Computed values

- O vacancy with added H near the amorphous La2O3/amorphous HfO2 interface, 0.5 Å deep in a-HfO2, measured from interface 1: r²SCAN (remark: one site in one model; a lower structure may be missing; the passivant doesn't stay bonded at the defect; binding against interstitial H probably comes from the glass's unlike sites, not an attraction; includes a wider rearrangement of the stack; not checked against measurements) binding energy (positive if bound) relative to interstitial H 3.5 Å into the amorphous HfO2 (Fermi level at mid-gap of amorphous La2O3) 0.72 eV